Within DFT (LDA), NbPd4 (I4/m) (-0.5% biaxial strain in the (001) plane) is found to have a mean density of states in a window of roughly ±0.2 eV centred on E$_{F}$ of 0.807 states/eV per atom.
trigonal Sc$_{3}$N$_{2}$ (P-3m1) was studied in v2-sregTM, where its mean density of states in a window of roughly ±0.2 eV centred on E$_{F}$ equals 0.320 states/eV per atom.
Within optB88-vdW, B1 cadmium oxide (-2.25% biaxial strain in the (110) plane) is found to have a lowest zone-centre optic mode frequency (negative when imaginary) of 235.7 1/cm.
trigonal MgCdSTe (P3m1) was studied in DFT (r2SCAN) (remark: without LO-TO splitting), where its highest-frequency Γ mode without LO–TO splitting equals 345 1/cm.
Within AM05, orthorhombic La$_{2}$YMg (Pmmm) is found to have a ΔE$_{f}$ of 0.00 eV/atom.
hexagonal SrAuAs (P-6m2) was studied in PET-MAD-S 1.6 (machine-learned potential), where its cell volume per atom equals 24.8 Å³/atom.
Within AM05, rhombohedral BaLaNO (R3m) is found to have a lowest zone-centre optic mode frequency (negative when imaginary) of 58.81 1/cm.
cubic Pt$_{4}$Mg$_{3}$In$_{5}$ (P-43m) was studied in rev-vdW-DF2, where its ΔE$_{f}$ equals -0.50 eV/atom.
Pb2HfO4 (P42/mbc) (on the lattice of Sn2HfO4) was studied in DFT (PBEsol), where its static relative permittivity equals 17.2.
Fe6Co2NiSi3 (Imm2) was studied in DFT (LDA), where its magnetization M equals 1.22 Bohr magnetons per atom.
Ru2O3 (Immm) was studied in DFT (r2SCAN), where its cell volume per atom equals 11.1 Å³/atom.
rhombohedral bismuth scandate (R-3) was studied in DD-r2SCANH, where its calculated energy gap equals 3.88 eV.
Within hybrid DFT (HSE06), CuPt-ordered GaAlAs$_{2}$ (+0.75% biaxial strain in the (0001) plane) is found to have a calculated E$_{g}$^dir of 1.580 eV.
Within WC, BaCa (Fd-3m) (on the lattice of BaSr) is found to have a calculated energy gap of 0.00 eV.
Within DFT (PBEsol), α-VIr (Cmmm) is found to have an electron-phonon coupling strength λ of 0.228 and an electronic mean free path at T = 300 K of 8.938 nm.
rhombohedral RbK2LaBr6 (#146) was studied in DFT (r2SCAN) (remark: doubtful), where its orientationally averaged effective hole mass (harmonic average) equals 8.179 mₑ.
trigonal CdZnS$_{2}$ (P3m1) was studied in DSH, where its calculated E$_{g}$^dir equals 2.922 eV.
Within r2SCAN+D3(BJ), monoclinic HfZrS$_{3}$Se (Pm) (+2% uniaxial strain along [001], other dimensions held) is found to have a strain energy E$_{s}$ of 3.940 meV/atom and a σ$_{uniaxial}$ (tensile > 0) of 2.664 GPa.
orthorhombic Cu$_{2}$SiSe$_{3}$ (Imm2) (on the lattice of Cu2SiS3) was studied in DFT (PBEsol), where its calculated energy gap equals 0.00 eV.
tetragonal CsPb$_{2}$F$_{5}$ (I4/mmm) (+1.6% uniaxial strain along [100]) was studied in DD-r2SCANH, where its calculated energy gap equals 6.43 eV.
Within r2SCAN+D3(BJ)-ATM+SOC, hexagonal CaAuAs (P-6m2) is found to have a cell volume per atom of 22.2 Å³/atom.
Within DFT (LDA), tetragonal SnSi$_{5}$ (I-4m2) (+3.6% uniaxial strain along [110]) (remark: doubtful: the gap is so narrow that the bands may be crossed or inverted) is found to have a calculated energy gap of 0.02 eV.
cubic TiIrCdAl (F-43m) was studied in DFT (r2SCAN), where its volumetric mass density equals 10.03 g/cm^3, its mean distance to the closest neighbouring atom equals 2.732 Å, its a equals 6.310 Å and its mean bond length between the Cd site and its 8 nearest neighbours equals 2.732 Å.
trigonal SrAg$_{2}$S$_{2}$ (P-3m1) was studied in DFT (r2SCAN), where its a equals 4.283 Å, its c equals 7.020 Å, its volumetric mass density equals 5.471 g/cm^3 and its mean distance to the closest neighbouring atom equals 2.724 Å.
Within rVV10, hexagonal CoSn (P6$_{3}$/mmc) is found to have a lowest zone-centre optic mode frequency (negative when imaginary) of 136.3 1/cm.
Within OFR2, TiRh2Ge (I4/mmm) is found to have a calculated energy gap of 0.00 eV.
A15 V3Au (Pm-3n) (-1.6% biaxial strain in the (110) plane) was studied in DFT (PBEsol) (remark: without LO-TO splitting), where its highest-frequency Γ mode without LO–TO splitting equals 258 1/cm.
high-pressure delta-vanadium pentoxide was studied in DFT (r2SCAN), where its ω$_{max}$(Γ) of the simulation cell equals 966.2 1/cm.
tetragonal Na2MgSiTe4 (#121) was studied in r2SCAN+D4, where its ΔE$_{f}$ equals -0.74 eV/atom.
orthorhombic LaGaO3 (Pnma) (+4.5% shear strain between [001] and [010]) was studied in PET-MAD-S 1.6 (machine-learned potential) (remark: without LO-TO splitting), where its highest-frequency Γ mode without LO–TO splitting equals 696 1/cm.
orthorhombic Hf$_{2}$ZrGa$_{3}$Al$_{6}$ (Fmmm) (at 2 GPa) was studied in LAK, where its mean density of states in a window of roughly ±0.4 eV centred on E$_{F}$ equals 0.276 states/eV per atom.
trigonal PbSiCSn (P3m1) was studied in DFT (r2SCAN) (remark: without LO-TO splitting), where its highest-frequency Γ mode without LO–TO splitting equals 819 1/cm.